Task: estimate the r2SCAN result for TiNb<sub>2</sub>Zn<sub>6</sub> (space group P6/mmm, No. 191).
Answer: bulk modulus of elasticity 137 GPa

Q: What does r2SCAN give for YbGa<sub>4</sub>Ge<sub>2</sub> (space group I4cm, No. 108)?
A: The partial DOS of Yb 5d states at E<sub>F</sub> per eV and Yb atom is 0.27, the partial DOS of Yb 4f states at E<sub>F</sub> per eV and Yb atom is 0.63, the partial DOS of Ga 4s states at E<sub>F</sub> per eV and Ga atom is 0.044, the partial DOS of Ga 4p states at E<sub>F</sub> per eV and Ga atom is 0.20, the partial DOS of Ge 4s states at E<sub>F</sub> per eV and Ge atom is 0.069 and the partial DOS of Ge 4p states at E<sub>F</sub> per eV and Ge atom is 0.34.